Calculated properties

GaS (F-43m) / r²SCAN (remark: doubtful: it includes the strain energy of another functional's geometry) / formation energy -0.23 eV per atom [experiment: GaS (P63/mmc): formation enthalpy -196 kJ/mol]
trigonal SiGe (P3m1, trigonal), +1.2% biaxial strain in the (0001) plane / PET-OMAD-S (machine-learned potential) / lowest optical phonon at the zone centre (negative if imaginary) 61.65 cm⁻¹
monoclinic SnGeO3 (C2/m, monoclinic), +1.5% biaxial strain in the (001) plane / vdW-DF-cx / mean electron effective mass 0.47 electron masses
monoclinic Ti8Si7Ge (P2/m, monoclinic), +2.4% uniaxial strain along [100] / PET-OMAD-S (machine-learned potential) / volume 14.4 Å³ per atom